First-principles data

r2SCAN gives a free-standing 1.06 nm thick (100) film of TiN (space group Fm-3m) (5 atomic layers, with 5.6 O atoms/nm² adsorbed in an ordered layer on the top face) (remark: partly reconstructed from the ideal cut) a height of O above the film's highest atom of 1.63 Å and a shortest distance from adsorbed O to Ti of 1.63 Å. r2SCAN predicts that an isolated 1.17 nm thick (110) slab of cubic niobium (Nb) (space group Im-3m) (5 atomic layers, with 6.4 O atoms/nm² adsorbed in an ordered layer on the top face) has a height of O above the film's highest atom of 1.09 Å and a shortest distance from adsorbed O to Nb of 2.08 Å. r2SCAN predicts that a free-standing 1.28 nm thick (100) film of NiSi (space group Pnma) (20 atomic layers, both faces Si-terminated and cut 0.87 Å above the next Ni layer, with 5.4 O atoms/nm² adsorbed in an ordered layer on the top face) has a height of O above the film's highest atom of 0.75 Å, a shortest distance from adsorbed O to Si of 1.60 Å and a shortest distance from adsorbed O to Ni of 1.92 Å.